First-principles data

transition-state theory on ωB97M-V//r2SCAN+rVV10 gives the reaction acetone → C3H5O* + H* (as an enolate) on amorphous HfO2 with 6.7 OH per nm² (1.19 nm² cell, gas at 10 Pa) (remark: r2SCAN+rVV10 missed its lab check on sticking probabilities; one patch of a glass that a learned potential made; with estimated vibrations) a base-10 logarithm of the unimolecular rate constant from the adsorbed state in s⁻¹ at 250 °C of 1.8.
transition-state theory on rev-vdW-DF2//r2SCAN+rVV10 gives the reaction [C4H9S]* + MoO2(acac)2 → acac* + [C4H9S]MoO2(acac) (MoO2(acac)2 = bis(acetylacetonato)dioxomolybdenum) at a full inhibitor layer of butanethiol (bound by BuSH → C4H9S* + ½ H2; 5.6 per nm²), less one molecule per cell, on bare TiN(100) (1.78 nm² cell, gas at 10 Pa) (remark: not checked against measurements; a higher saddle may lie on the way; a structure isn't fully relaxed; from a constrained structure, not a true saddle; the reference layer relaxed to a lower form; with estimated vibrations) a log10 of the reaction probability per impingement at T = 250 °C of -38.5.